First-principles data

At the r²SCAN level, SnSi2Ge4C (Pm) shows a mean nearest-neighbour (NN) separation for silicon of 2.370 Å and a mean nearest-neighbour (NN) separation for germanium of 2.147 Å.

According to r²SCAN, CGe2Pb3Si2 (Cm) has a mean nearest-neighbour (NN) separation for silicon of 2.149 Å and a mean nearest-neighbour (NN) separation for lead of 2.372 Å.